Relaxed structures from a DFT study of these cases:
- an O vacancy with added 2 H near the interface of SiO2 on Si(001) (model 2)
- an O vacancy near the interface of SiO2 on Si(001) (model 2)

They can include metastable forms and reference structures, such as a clean host or a free molecule. Learned potentials proposed many of the starting structures, and made any amorphous part.

A periodic cell (H8O83Si167), relaxed in r2SCAN:
258
Lattice="12.1738 0 0 0 12.1738 0 0.0833 -0.0539 29.9199" pbc="T T T"
H 12.093 8.18 0.06
Si 9.049 6.967 0.258
Si 7.02 10.761 0.555
Si 4.046 5.246 0.686
O 7.832 7.963 0.673
Si 0.922 0.422 0.834
O 8.563 5.609 0.992
H 3.517 1.226 1.131
Si 10.034 3.018 1.107
O 3.806 6.799 1.064
Si 11.151 7.764 1.113
O 2.031 11.432 1.149
Si 4.9 1.762 1.233
Si 12.167 4.103 1.234
Si 10.897 11.651 1.261
O 2.967 9.105 1.891
Si 7.298 8.859 1.958
Si 6.137 0.06 2.224
Si 1.116 2.344 2.308
Si 8.712 4.589 2.261
Si 4.713 3.761 2.379
Si 3.514 7.654 2.422
Si 9.906 1.153 2.489
Si 12.038 6.071 2.479
Si 10.981 9.666 2.473
Si 2.499 10.571 2.458
Si 6.716 4.264 3.546
Si 5.571 7.996 3.504
Si 7.92 0.658 3.644
Si 9.022 9.187 3.628
Si 4.343 11.494 3.618
Si 2.942 2.999 3.689
Si 1.781 6.672 3.715
Si 10.262 5.45 3.838
Si 0.626 10.224 3.833
Si 11.634 1.809 3.881
Si 6.115 6.122 4.896
Si 3.668 1.156 4.979
Si 7.295 2.47 4.997
Si 9.627 7.345 5.047
Si 4.927 9.707 5.014
Si 8.484 10.989 5.022
Si 2.381 4.832 5.056
Si 0.041 12.104 5.132
Si 10.964 3.647 5.168
Si 1.211 8.427 5.169
Si 4.282 5.467 6.307
Si 1.889 0.552 6.42
Si 5.478 1.816 6.353
Si 9.102 3.022 6.427
Si 7.845 6.692 6.401
Si 11.494 7.875 6.428
Si 3.096 9.083 6.4
Si 6.696 10.347 6.4
Si 10.331 11.529 6.402
Si 0.612 4.256 6.49
Si 6.092 -0.004 7.735
Si 4.877 3.647 7.714
Si 3.674 7.258 7.738
Si 9.736 1.18 7.758
Si 1.248 2.385 7.772
Si 8.492 4.862 7.76
Si 12.135 6.077 7.812
Si 7.273 8.518 7.76
Si 10.937 9.713 7.772
Si 2.482 10.906 7.77
Si 7.922 0.562 9.101
Si 11.583 1.758 9.114
Si 3.067 3.019 9.114
Si 6.683 4.235 9.12
Si 10.314 5.442 9.145
Si 1.829 6.697 9.109
Si 5.461 7.899 9.12
Si 9.111 9.094 9.106
Si 0.622 10.312 9.103
Si 4.294 11.549 9.116
Si 7.293 2.371 10.448
Si 2.442 4.859 10.445
Si 3.672 1.179 10.483
Si 10.945 3.581 10.453
Si 6.097 6.088 10.468
Si 9.724 7.295 10.477
Si 1.227 8.514 10.492
Si 4.873 9.731 10.483
Si 8.538 10.915 10.466
Si 12.197 12.109 10.499
Si 5.497 1.763 11.846
Si 9.119 2.938 11.798
Si 0.605 4.229 11.772
Si 4.271 5.471 11.803
Si 7.912 6.709 11.842
Si 11.546 7.912 11.831
Si 6.72 10.322 11.814
Si 1.865 0.531 11.859
Si 3.045 9.155 11.854
Si 10.367 11.467 11.852
Si 1.26 2.413 13.107
Si 4.914 3.639 13.137
Si 8.501 4.801 13.076
Si 12.129 6.051 13.11
Si 3.684 7.314 13.145
Si 9.715 1.102 13.178
Si 7.364 8.572 13.222
Si 6.069 12.081 13.214
Si 10.98 9.682 13.305
Si 2.432 10.905 13.335
Si 11.607 1.753 14.4
Si 10.278 5.41 14.435
Si 1.793 6.714 14.381
Si 3.103 3.006 14.453
Si 6.737 4.242 14.505
Si 5.527 7.928 14.508
Si 7.885 0.478 14.571
Si 9.154 9.132 14.713
Si 4.315 11.438 14.678
Si 0.593 10.289 14.751
Si 10.973 3.562 15.706
Si 2.553 4.938 15.656
Si 3.757 1.222 15.846
Si 7.4 2.408 15.804
Si 6.353 6.165 15.811
Si 9.41 7.068 15.877
Si 12.153 0.101 15.963
Si 1.135 8.302 16.003
Si 4.872 9.545 16.103
Si 8.525 10.974 16.154
O 7.871 6.611 16.428
Si 0.628 4.372 16.883
Si 4.209 6.002 17.01
Si 9.341 2.613 17.114
Si 10.124 0.307 17.241
Si 1.906 0.776 17.163
Si 5.579 1.964 17.17
Si 11.482 7.168 17.175
Si 3.212 8.199 17.28
Si 6.762 9.969 17.521
O 12.154 5.728 17.569
O 5.285 3.322 18.017
H 2.249 11.859 18.115
O 6.001 0.865 18.281
Si 1.545 2.795 18.304
O 9.041 3.437 18.525
O 11.286 7.805 18.648
Si 4.223 4.36 18.669
O 3.016 8.505 18.887
O 2.864 3.516 19.002
O 10.271 10.169 18.988
Si 6.072 11.61 19.019
H 0.605 2.297 19.318
O 6.307 7.079 19.436
Si 7.229 8.439 19.364
Si 10.64 11.699 19.377
O 8.815 8.067 19.561
Si 10.316 8.676 19.572
O 4.618 11.303 19.669
O 12.19 11.89 19.851
Si 9.049 3.24 20.138
O 4.838 4.922 20.059
O 7.162 11.723 20.219
O 8.135 1.962 20.496
O 10.588 2.966 20.544
Si 2.961 8.308 20.497
H 0.756 4.02 20.599
Si 5.414 6.336 20.596
H 6.818 9.216 20.558
O 9.748 12.095 20.678
O 2.46 0.102 20.81
O 1.479 7.822 20.942
Si 8.248 0.438 21.012
O 8.41 4.482 20.972
O 4.144 7.287 20.972
O 11.057 8.767 20.995
Si 3.707 11.249 20.997
Si 0.877 0.179 21.157
O 3.18 9.74 21.203
Si 12.007 3.135 21.309
O 0.464 1.671 21.623
O 6.384 5.952 21.846
Si 0.079 7.976 21.751
O 11.651 6.488 21.96
Si 7.438 4.777 22.254
O 4.606 11.623 22.281
O 0.638 11.316 22.354
H 8.018 0.334 22.455
O 6.675 3.406 22.685
O 11.71 3.9 22.703
O 0.284 8.825 23.124
Si 11.853 5.436 23.161
O 8.299 5.248 23.548
Si 0.092 10.385 23.536
O 5.064 1.563 23.688
O 1.135 5.781 23.743
Si 4.652 0.011 23.79
O 10.713 10.789 23.774
Si 6.184 2.657 24.038
O 10.762 5.656 24.319
O 3.19 12.003 24.459
Si 9.398 4.897 24.694
O 5.728 11.409 24.696
O 7.412 1.909 24.795
O 9.617 3.286 24.78
O 8.23 10.709 24.805
O 0.963 10.656 24.882
O 5.523 3.757 25.011
O 3.272 5.236 24.97
O 5.664 6.362 24.967
O 6.384 8.888 25.009
Si 9.758 11.162 25.024
O 9.73 0.61 25.21
Si 1.692 5.408 25.2
Si 8.903 1.99 25.436
Si 6.767 10.41 25.398
Si 4.779 5.099 25.468
Si 2.401 11.07 25.51
O 1.009 3.987 25.616
Si 6.026 7.616 25.922
O 3.275 9.759 25.879
O 9.027 5.486 26.14
O 1.334 6.624 26.215
O 10.341 10.249 26.222
O 2.919 2.498 26.6
O 0.45 1.566 26.827
Si 1.374 2.924 26.788
O 7.267 7.271 26.897
O 4.754 7.903 26.872
O 2.187 11.813 26.928
O 8.791 2.26 27.023
O 6.711 10.544 27.029
O 4.739 5.139 27.085
H 3.617 2.631 27.251
Si 3.686 9.029 27.273
Si 8.19 6.041 27.386
O 11.996 8.503 27.475
Si 1.081 7.446 27.591
Si 11.137 9.895 27.569
Si 0.91 0.253 27.696
O 7.273 4.795 27.88
O 2.385 8.35 27.948
O 12.043 11.206 27.882
O 5.377 2.906 28.101
O 1.08 3.707 28.155
Si 5.722 4.497 28.178
O 5.483 0.288 28.279
O 4.422 10.047 28.31
Si 5.83 10.865 28.379
O 9.281 0.17 28.495
Si 8.868 1.738 28.533
O 9.137 6.592 28.579
O 0.898 6.298 28.739
O 10.001 9.804 28.748
Si 5.844 1.668 29.053
O 1.26 0.781 29.191
O 7.439 1.828 29.277
Si 1.261 4.8 29.308
O 9.857 2.662 29.416
O 5.415 5.133 29.619
Si 9.386 11.105 29.577
O 2.828 4.709 29.769

A periodic cell (H8O83Si167), relaxed in r2SCAN:
258
Lattice="12.1738 0 0 0 12.1738 0 0.0833 -0.0539 29.9199" pbc="T T T"
H 12.11 8.184 0.052
Si 9.055 6.961 0.23
Si 7.009 10.752 0.552
Si 4.084 5.26 0.677
O 7.839 7.944 0.682
Si 0.929 0.411 0.818
O 8.593 5.586 0.948
H 3.515 1.238 1.145
Si 10.044 3.013 1.099
O 3.867 6.816 1.062
Si 11.159 7.762 1.096
O 2.042 11.43 1.148
Si 4.9 1.768 1.233
Si 0.005 4.101 1.226
Si 10.901 11.645 1.256
O 2.989 9.111 1.89
Si 7.308 8.854 1.958
Si 6.142 0.064 2.221
Si 8.727 4.596 2.247
Si 1.129 2.341 2.295
Si 4.729 3.771 2.375
Si 3.541 7.661 2.421
Si 9.918 1.152 2.484
Si 12.052 6.075 2.466
Si 10.994 9.662 2.468
Si 2.512 10.574 2.46
Si 6.733 4.28 3.542
Si 5.586 8.008 3.517
Si 7.929 0.668 3.64
Si 9.034 9.197 3.626
Si 4.352 11.504 3.622
Si 2.952 3.011 3.682
Si 1.796 6.681 3.704
Si 10.274 5.465 3.827
Si 0.637 10.228 3.83
Si 11.646 1.816 3.874
Si 6.133 6.134 4.903
Si 3.681 1.173 4.979
Si 7.312 2.486 4.993
Si 9.643 7.358 5.048
Si 4.942 9.723 5.022
Si 8.497 11.002 5.021
Si 2.395 4.845 5.052
Si 0.054 12.113 5.129
Si 10.978 3.661 5.158
Si 1.228 8.435 5.169
Si 4.296 5.484 6.31
Si 1.9 0.568 6.418
Si 5.494 1.836 6.352
Si 9.119 3.042 6.426
Si 7.863 6.711 6.408
Si 11.508 7.892 6.432
Si 3.11 9.098 6.406
Si 6.712 10.367 6.407
Si 10.343 11.546 6.403
Si 0.623 4.275 6.486
Si 6.108 0.019 7.74
Si 4.895 3.666 7.718
Si 3.691 7.275 7.747
Si 9.751 1.201 7.758
Si 1.262 2.405 7.769
Si 8.514 4.883 7.767
Si 12.151 6.094 7.816
Si 7.292 8.54 7.769
Si 10.949 9.734 7.778
Si 2.493 10.925 7.773
Si 7.938 0.59 9.108
Si 11.598 1.784 9.114
Si 3.081 3.042 9.112
Si 6.705 4.255 9.126
Si 1.843 6.718 9.117
Si 5.481 7.92 9.13
Si 9.124 9.127 9.124
Si 0.633 10.337 9.111
Si 4.304 11.576 9.118
Si 10.333 5.47 9.159
Si 3.685 1.209 10.487
Si 7.314 2.394 10.463
Si 10.962 3.604 10.461
Si 2.457 4.879 10.45
Si 6.125 6.106 10.476
Si 9.745 7.33 10.494
Si 1.239 8.539 10.501
Si 4.886 9.76 10.485
Si 8.552 10.956 10.488
Si 0.039 12.14 10.504
Si 9.143 2.959 11.816
Si 0.619 4.254 11.782
Si 4.292 5.492 11.801
Si 6.72 10.366 11.825
Si 1.875 0.572 11.867
Si 5.509 1.792 11.854
Si 7.939 6.728 11.859
Si 11.563 7.956 11.858
Si 3.057 9.189 11.856
Si 10.389 11.515 11.873
Si 1.267 2.446 13.134
Si 4.932 3.667 13.146
Si 8.54 4.819 13.101
Si 12.137 6.076 13.118
Si 3.704 7.34 13.13
Si 9.747 1.143 13.223
Si 7.377 8.607 13.212
Si 6.063 12.121 13.24
Si 11.014 9.745 13.334
Si 2.445 10.949 13.335
Si 1.808 6.752 14.36
Si 11.633 1.813 14.476
Si 3.116 3.047 14.463
Si 6.762 4.261 14.511
Si 10.317 5.411 14.481
Si 5.539 7.962 14.493
Si 7.895 0.497 14.582
Si 9.166 9.165 14.698
Si 4.295 11.489 14.711
Si 0.632 10.386 14.788
Si 2.561 4.987 15.649
Si 7.421 2.425 15.816
Si 11.041 3.611 15.836
Si 6.385 6.203 15.788
Si 3.722 1.278 15.895
Si 9.432 7.107 15.855
Si 1.168 8.364 15.959
Si 12.211 0.202 16.075
Si 4.869 9.572 16.094
Si 8.517 10.973 16.156
O 7.895 6.654 16.417
Si 0.691 4.505 17.03
Si 4.246 6.054 16.962
Si 11.503 7.301 17.124
Si 5.592 1.959 17.164
Si 9.351 2.614 17.151
Si 10.123 0.282 17.263
Si 1.903 1.062 17.349
Si 3.215 8.224 17.261
Si 6.755 9.93 17.523
O 12.185 5.894 17.616
O 5.279 3.303 18.027
H 2.268 -0.023 18.294
O 6.013 0.828 18.25
Si 1.946 3.225 18.515
Si 4.126 4.339 18.543
O 11.285 8.106 18.511
O 8.992 3.426 18.555
O 2.984 8.514 18.869
Si 6.056 11.578 19.006
O 9.853 10.157 19.215
Si 7.202 8.305 19.315
O 6.202 6.999 19.425
O 8.775 7.822 19.417
Si 10.498 11.63 19.412
Si 10.184 8.622 19.55
O 4.583 11.31 19.642
O 12.081 11.608 19.832
O 4.652 4.859 20.008
O 1.359 3.271 20.053
Si 8.929 3.213 20.159
O 7.13 11.675 20.225
O 7.957 1.964 20.487
Si 2.906 8.289 20.474
H 6.911 9.097 20.535
O 10.45 2.903 20.617
Si 5.281 6.249 20.562
O 9.707 0.066 20.701
H 1.785 2.737 20.729
O 2.367 -0.023 20.789
O 1.399 7.886 20.907
Si 8.156 0.454 21.021
O 8.307 4.462 20.994
O 4.029 7.211 20.951
O 10.914 8.586 20.981
Si 3.684 11.208 20.975
Si 0.781 12.075 21.125
O 3.233 9.683 21.211
O 0.296 1.36 21.599
Si 12.162 7.854 21.707
O 6.226 5.854 21.829
O 11.709 6.306 21.806
Si 11.292 2.427 21.922
O 4.568 11.661 22.243
Si 7.318 4.729 22.266
O 0.627 11.001 22.299
H 7.926 0.337 22.463
O 11.994 3.737 22.55
O 6.599 3.337 22.708
H 10.382 1.804 22.88
Si 11.9 5.266 23.018
O 0.093 8.618 23.148
Si 12.192 10.193 23.541
O 8.161 5.225 23.567
O 4.947 1.55 23.742
O 1.096 5.724 23.722
Si 4.579 -0.017 23.776
O 10.682 10.744 23.78
Si 6.101 2.616 24.073
O 10.709 5.461 24.082
O 3.107 11.903 24.402
Si 9.335 4.856 24.633
O 5.673 11.392 24.669
O 7.315 1.845 24.834
O 9.499 3.244 24.768
O 8.18 10.671 24.783
O 0.93 10.474 24.86
O 5.473 3.747 25.029
O 3.218 5.217 24.994
O 5.601 6.355 24.966
O 6.311 8.879 24.984
Si 9.707 11.121 25.02
O 9.661 0.569 25.214
Si 1.633 5.389 25.192
Si 8.817 1.942 25.446
Si 6.711 10.394 25.376
Si 4.727 5.091 25.48
Si 2.349 10.969 25.476
O 0.958 3.971 25.637
Si 6 7.605 25.91
O 3.276 9.704 25.874
O 9.097 5.519 26.085
O 1.27 6.623 26.184
O 10.285 10.211 26.223
O 2.898 2.441 26.556
O 0.428 1.55 26.828
Si 1.365 2.898 26.786
O 7.293 7.271 26.819
O 4.775 7.889 26.922
O 2.119 11.749 26.869
O 8.749 2.233 27.03
O 6.663 10.536 27.007
O 4.707 5.13 27.097
H 3.612 2.619 27.179
Si 8.213 6.047 27.323
Si 3.678 9.002 27.285
O 11.97 8.491 27.475
Si 1.052 7.43 27.576
Si 11.098 9.874 27.567
Si 0.882 0.221 27.675
O 7.275 4.804 27.793
O 2.367 8.318 27.936
O 11.991 11.197 27.867
O 5.402 2.902 28.082
O 1.143 3.671 28.171
Si 5.736 4.495 28.154
O 5.471 0.285 28.281
O 4.388 10.049 28.313
Si 5.805 10.859 28.373
O 9.27 0.156 28.501
Si 8.855 1.722 28.543
O 9.126 6.599 28.545
O 0.88 6.269 28.713
O 9.974 9.785 28.757
Si 5.839 1.666 29.052
O 1.27 0.735 29.165
O 7.434 1.813 29.3
Si 1.282 4.791 29.305
O 9.852 2.654 29.408
O 5.452 5.124 29.605
Si 9.373 11.094 29.586
O 2.848 4.747 29.773

A periodic cell (H8O83Si167), relaxed in r2SCAN:
258
Lattice="12.1738 0 0 0 12.1738 0 0.0833 -0.0539 29.9199" pbc="T T T"
H 12.11 8.187 0.049
Si 9.063 6.973 0.237
Si 7.02 10.76 0.538
Si 4.087 5.259 0.669
O 7.841 7.953 0.676
Si 0.931 0.42 0.811
O 8.594 5.596 0.947
H 3.514 1.24 1.123
Si 10.052 3.022 1.089
O 3.848 6.811 1.054
Si 11.163 7.77 1.099
O 2.04 11.434 1.137
Si 4.899 1.77 1.222
Si 0.014 4.111 1.215
Si 10.906 11.653 1.249
O 2.98 9.111 1.881
Si 7.306 8.863 1.95
Si 6.141 0.066 2.209
Si 8.728 4.598 2.238
Si 1.128 2.347 2.289
Si 4.727 3.77 2.368
Si 3.533 7.661 2.412
Si 2.509 10.576 2.449
Si 9.916 1.158 2.473
Si 12.051 6.077 2.464
Si 10.992 9.671 2.464
Si 6.731 4.278 3.532
Si 5.581 8.008 3.503
Si 7.927 0.668 3.629
Si 9.03 9.199 3.619
Si 4.35 11.503 3.61
Si 2.95 3.01 3.676
Si 1.793 6.682 3.701
Si 10.271 5.464 3.821
Si 0.635 10.233 3.825
Si 11.643 1.819 3.866
Si 6.126 6.132 4.89
Si 3.675 1.169 4.97
Si 7.305 2.482 4.984
Si 2.389 4.843 5.045
Si 9.636 7.357 5.039
Si 4.935 9.72 5.011
Si 8.49 11.003 5.013
Si 0.047 12.115 5.123
Si 10.971 3.659 5.152
Si 1.22 8.437 5.161
Si 5.486 1.831 6.343
Si 4.29 5.48 6.299
Si 1.894 0.566 6.411
Si 9.111 3.036 6.417
Si 7.855 6.706 6.396
Si 11.501 7.89 6.423
Si 3.102 9.096 6.396
Si 6.704 10.363 6.397
Si 10.335 11.544 6.396
Si 0.617 4.272 6.479
Si 6.096 0.013 7.731
Si 4.883 3.66 7.707
Si 3.681 7.271 7.734
Si 9.74 1.196 7.753
Si 1.252 2.4 7.763
Si 8.501 4.875 7.754
Si 12.142 6.091 7.807
Si 7.28 8.533 7.758
Si 10.94 9.73 7.77
Si 2.485 10.921 7.765
Si 7.923 0.582 9.1
Si 11.588 1.777 9.107
Si 3.07 3.036 9.106
Si 6.69 4.248 9.114
Si 10.321 5.459 9.143
Si 1.835 6.712 9.108
Si 5.466 7.914 9.119
Si 9.113 9.116 9.111
Si 0.625 10.33 9.102
Si 4.295 11.568 9.112
Si 2.445 4.873 10.443
Si 3.672 1.201 10.481
Si 7.292 2.388 10.452
Si 10.948 3.598 10.451
Si 6.104 6.098 10.463
Si 9.73 7.313 10.478
Si 1.23 8.531 10.492
Si 4.873 9.75 10.478
Si 8.534 10.941 10.474
Si 12.202 12.13 10.496
Si 9.122 2.956 11.797
Si 0.607 4.245 11.774
Si 4.277 5.481 11.798
Si 7.917 6.724 11.84
Si 11.552 7.931 11.837
Si 6.706 10.354 11.82
Si 1.865 0.56 11.862
Si 5.49 1.787 11.852
Si 3.048 9.177 11.853
Si 10.373 11.495 11.853
Si 1.256 2.436 13.123
Si 8.507 4.817 13.079
Si 12.131 6.064 13.116
Si 3.694 7.327 13.13
Si 9.722 1.129 13.186
Si 4.906 3.657 13.153
Si 7.361 8.593 13.208
Si 6.045 12.11 13.233
Si 10.989 9.711 13.304
Si 2.436 10.935 13.333
Si 11.605 1.788 14.429
Si 10.28 5.419 14.448
Si 1.809 6.724 14.368
Si 3.09 3.036 14.48
Si 6.742 4.259 14.507
Si 5.527 7.949 14.496
Si 7.883 0.495 14.562
Si 9.152 9.151 14.689
Si 0.605 10.331 14.749
Si 4.286 11.482 14.717
Si 2.543 4.969 15.687
Si 7.398 2.415 15.802
Si 10.977 3.591 15.759
Si 6.361 6.191 15.801
Si 3.696 1.266 15.912
Si 9.414 7.098 15.86
Si 12.153 0.133 15.99
Si 1.167 8.333 15.96
Si 4.871 9.561 16.1
Si 8.512 10.977 16.133
O 7.877 6.642 16.42
Si 0.615 4.449 16.952
Si 4.23 6.027 17.015
Si 9.33 2.606 17.136
Si 11.501 7.262 17.12
Si 10.109 0.282 17.235
Si 5.578 1.97 17.169
Si 1.829 0.882 17.272
Si 3.22 8.216 17.279
Si 6.773 9.953 17.507
O 12.133 5.827 17.6
O 5.34 3.335 18.02
H 2.197 11.939 18.18
O 6.006 0.849 18.258
Si 1.509 2.931 18.458
O 11.35 8.079 18.509
O 9.018 3.41 18.557
Si 4.29 4.385 18.668
O 3.004 8.522 18.886
O 2.924 3.58 19.009
Si 6.072 11.593 18.996
O 9.932 10.174 19.17
Si 7.292 8.39 19.317
O 6.27 7.114 19.449
O 8.848 7.856 19.402
Si 10.531 11.663 19.387
Si 10.261 8.646 19.535
H 0.655 2.696 19.63
O 4.61 11.29 19.633
O 12.11 11.676 19.809
O 4.92 4.91 20.065
Si 8.94 3.23 20.167
O 7.151 11.701 20.208
O 7.966 1.99 20.516
Si 2.951 8.302 20.492
H 7.053 9.199 20.535
Si 5.408 6.348 20.611
O 2.398 -0.008 20.745
O 9.723 0.083 20.673
O 10.454 2.922 20.651
O 1.455 7.873 20.936
Si 8.178 0.469 21.014
O 8.328 4.5 20.979
O 4.091 7.236 20.961
O 10.989 8.648 20.966
Si 3.706 11.226 20.965
Si 0.82 -0.033 21.099
O 3.258 9.702 21.225
O 0.345 1.43 21.566
Si 12.21 7.9 21.721
O 11.71 6.368 21.841
Si 11.335 2.465 21.938
O 6.359 6.006 21.887
O 4.586 11.691 22.23
Si 7.384 4.801 22.279
O 0.648 11.075 22.282
H 7.961 0.327 22.456
O 12.041 3.801 22.499
O 6.611 3.437 22.713
H 10.467 1.835 22.929
Si 11.949 5.311 23.027
O 0.148 8.683 23.148
Si 12.231 10.261 23.528
O 8.266 5.243 23.57
O 5.004 1.583 23.711
O 1.161 5.758 23.705
Si 4.619 0.022 23.76
O 10.714 10.79 23.77
Si 6.139 2.663 24.057
O 10.797 5.471 24.139
O 3.155 11.959 24.41
O 5.712 11.416 24.643
Si 9.41 4.873 24.662
O 7.371 1.888 24.786
O 9.571 3.262 24.804
O 0.965 10.548 24.846
O 8.214 10.694 24.771
O 3.264 5.247 24.997
O 5.656 6.362 24.966
O 6.35 8.897 24.967
Si 9.739 11.144 25.015
O 5.505 3.754 25.056
O 9.692 0.589 25.229
Si 1.678 5.409 25.18
Si 8.851 1.964 25.448
Si 6.742 10.416 25.357
Si 4.77 5.109 25.489
Si 2.389 11.017 25.471
O 1.005 3.983 25.606
Si 6.04 7.626 25.898
O 3.301 9.737 25.854
O 9.137 5.54 26.104
O 1.295 6.63 26.181
O 10.317 10.22 26.207
O 2.927 2.469 26.575
O 0.457 1.567 26.81
Si 1.389 2.919 26.773
O 7.326 7.298 26.819
O 4.802 7.914 26.893
O 2.157 11.776 26.877
O 8.732 2.242 27.032
O 6.686 10.557 26.988
O 4.74 5.16 27.106
H 3.636 2.65 27.202
Si 8.242 6.073 27.33
Si 3.705 9.025 27.261
O 11.999 8.507 27.469
Si 1.081 7.446 27.568
Si 11.125 9.889 27.556
Si 0.906 0.242 27.667
O 7.303 4.833 27.805
O 2.397 8.337 27.914
O 12.016 11.214 27.851
O 5.433 2.924 28.085
O 1.127 3.702 28.146
Si 5.764 4.518 28.162
O 5.496 0.304 28.265
O 4.412 10.067 28.294
Si 5.828 10.878 28.355
O 9.281 0.166 28.492
Si 8.862 1.731 28.542
O 9.153 6.622 28.552
O 0.913 6.294 28.715
O 9.997 9.799 28.742
Si 5.856 1.68 29.049
O 1.275 0.757 29.161
O 7.449 1.82 29.316
Si 1.295 4.805 29.292
O 9.867 2.663 29.398
O 5.47 5.137 29.615
Si 9.387 11.101 29.574
O 2.865 4.733 29.749
